Computed values

1. KCuTe (potassium copper telluride) in P6_3/mmc, no. 194: DFT-r2SCAN electronic permittivity 6.52, lowest optical vibration at Γ 42 cm⁻¹, highest vibration at Γ, with the longitudinal shift 189 cm⁻¹
2. In2(TeO3)3 in Pnma, no. 62: DFT-r2SCAN electronic permittivity 4.46, lowest optical vibration at Γ 28 cm⁻¹, highest vibration at Γ, with the longitudinal shift 735 cm⁻¹, mean frequency of the polar vibrations 91 cm⁻¹
3. HfS2 (hafnium sulfide) in Pa-3, no. 205: DFT-r2SCAN electronic permittivity 11.08; vs experimental value: HfS2 (P-3m1): electronic permittivity 6.2 (in the basal plane, infrared reflectivity)
4. stannite Cu2HgGeS4 in I-42m: DFT-r2SCAN electronic permittivity 10.54, lowest optical vibration 44 cm⁻¹, highest vibration at Γ, with the longitudinal shift 381 cm⁻¹, frequency of Cu in step with its own copies 125 cm⁻¹
5. half-Heusler LiMgSb: DFT-r2SCAN electronic permittivity 9.94, lowest optical vibration at Γ 149 cm⁻¹, highest vibration at Γ, with the longitudinal shift 276 cm⁻¹, mean frequency of the polar vibrations 149 cm⁻¹
6. Rb3TlF6 (rubidium thallium fluoride) in I4/mmm, no. 139: DFT-r2SCAN electronic permittivity 2.05, lowest optical vibration at Γ -119 cm⁻¹, highest vibration at Γ, with the longitudinal shift 494 cm⁻¹
7. Li3AlF6 (lithium aluminum fluoride) in C2, no. 5: DFT-PBEsol electronic permittivity 1.99, lowest optical vibration at Γ 172 cm⁻¹, highest vibration at Γ, with the longitudinal shift 712 cm⁻¹, polar coupling factor 1/ε∞ − 1/ε0 0.361
8. NaBO2 in R-3c, no. 167: DFT-r2SCAN electronic permittivity 2.37, lowest optical vibration 60 cm⁻¹, highest vibration at Γ, with the longitudinal shift 1582 cm⁻¹, polar coupling factor 1/ε∞ − 1/ε0 0.274